isolated Cu adatom on one Ru layer pseudomorphic with W(110) by DFT (PBEsol) (remark: the same calculation in r2SCAN+rVV10 missed its lab check on metal adatoms; the clean slab's structure differs between functionals; the added element's arrangement is assumed) => adsorption energy from the free atom (negative if bound) -3.621 eV
isolated Al adatom on Al(111) with 0.25 ML of Ga substituted into the surface layer by DFT (PBEsol) (remark: the same calculation in r2SCAN+rVV10 missed its lab check on metal adatoms; the added element's arrangement is assumed) => adsorption energy from the free atom (negative if bound) -2.979 eV
a single Ta adatom on Cu(111) under 1.5% of biaxial tension by RPBE (remark: the same calculation in r2SCAN+rVV10 missed its lab check on metal adatoms) => adsorption energy from the free atom (negative if bound) -3.345 eV
isolated Ge adatom on H-terminated Si(100)-(2×1) (one H per dimer atom) by r²SCAN+rVV10 (remark: not checked against measurements) => adsorption energy from the free atom (negative if bound) -2.548 eV